LAK gives zinc blende Si0.5Ge0.5 (remark: doubtful: it includes the strain energy of another functional's geometry) a relative energy E_rel (reference: Pmma ordering) of 9.105 meV/atom.